First-principles data

## cubic antiperovskite Ca3AuN
r²SCAN results
G: 32 GPa
elastic modulus (E): 82 GPa

## CsHf8Nb8Si16Sb9Te7 [Cm]
r²SCAN+rVV10 results
G: 31 GPa
elastic modulus (E): 76 GPa

## Al2 As1 O8 P1 [No. 154]
r²SCAN results
G: 30 GPa
elastic modulus (E): 70 GPa

## magnesium tetraboride [No. 12]
r²SCAN+rVV10 results
G: 133 GPa
elastic modulus (E): 315 GPa

## B2 Co1 Mn1 [No. 2]
r²SCAN results
G: 170 GPa
elastic modulus (E): 422 GPa

## BiScO2 [R-3m]
r²SCAN results
G: 46 GPa
elastic modulus (E): 125 GPa

## Cu1 N1 S1 Th1 [No. 166]
r²SCAN results
G: 41 GPa
elastic modulus (E): 112 GPa

## gallium monoxide [No. 58]
r²SCAN results
G: 36 GPa
elastic modulus (E): 74 GPa

## Ba1 Cu1 Ge1 [No. 194]
GGA-PBEsol results
G: 21 GPa
elastic modulus (E): 56 GPa

## La1 Nb3 O6 [No. 182]
r²SCAN results
G: 92 GPa
elastic modulus (E): 232 GPa

## Au1 O32 Ti15 [No. 2]
r²SCAN results
G: 101 GPa
elastic modulus (E): 260 GPa

## Be4 Na1 O7 Ta1 [No. 186]
r²SCAN results
G: 126 GPa
elastic modulus (E): 314 GPa